Compound  Symmetry  Case  Method  Change of the net moment by a vacancy [μB]
Cu3TaTe4  P-43m, #215  neutral Cu vacancy (V_Cu)  r2SCAN  0.00
Ac2AuRb3S4  P21/m, #11  neutral S vacancy (V_S)  r2SCAN  0.00
Ag2GaInSe2Te2  C2, #5  neutral Ag vacancy (V_Ag)  r2SCAN+rVV10  0.00
Bi4Li4Ra3  Immm, #71  neutral Ra vacancy (V_Ra)  r2SCAN+rVV10  0.00
Rb2CoTe3O12  P-1  neutral O vacancy  r2SCAN+U  2
Au3Pb7Pt7Sc3Sn3Th3Zr4  R3m, #160  neutral Sn vacancy (V_Sn)  r2SCAN+rVV10  0.00
Co3FeGa2Ti2  Pn-3m, #224  neutral Fe vacancy (V_Fe)  r2SCAN  1.68
Ba2Ge2SeSi2Sr  Ima2, #46  neutral Se vacancy (V_Se)  r2SCAN+rVV10  0.00
LaO9P3  C2221, #20  neutral La vacancy (V_La)  r2SCAN  1
Sr2PaN3  Fddd  neutral N vacancy  r2SCAN  0.00
Cd2GeTe4  I-4, #82  neutral Ge vacancy (V_Ge)  r2SCAN+rVV10  0.00
sulvanite-type Cu3S4Ta  -  neutral Cu vacancy (V_Cu)  r2SCAN  0.00
Ba2Cu2S5Th  C2/m, #12  neutral S vacancy (V_S)  r2SCAN  0.00
CCr2Ge MAX phase  -  neutral Ge vacancy (V_Ge)  PBEsol  0.90
Al5O12Tl3  Ia-3d, #230  neutral O vacancy (V_O)  r2SCAN  0.00
Ni3Pd9Ti4  P-6m2, #187  neutral Ni vacancy (V_Ni)  r2SCAN  0.00
La6Pd7Se3  P4/mmm  neutral Se vacancy  r2SCAN  0.00
GeO16Sr15  R3m, #160  neutral Sr vacancy (V_Sr)  r2SCAN  0.00
Ag3LiO8W2  Pnnm, #58  neutral O vacancy (V_O)  r2SCAN+U  0.00
Ag2BiTh5  I4/mcm, #140  neutral Bi vacancy (V_Bi)  r2SCAN  0.00
Li13Zn11N12  Pmm2  neutral N vacancy  r2SCAN  0.00
YOsB2  Pnma  neutral Y vacancy  r2SCAN  0.00
C2HfTa  R-3m, #166  neutral C vacancy (V_C)  r2SCAN  0.00
FeAl2O4  Pm  neutral Fe vacancy  r2SCAN+U  2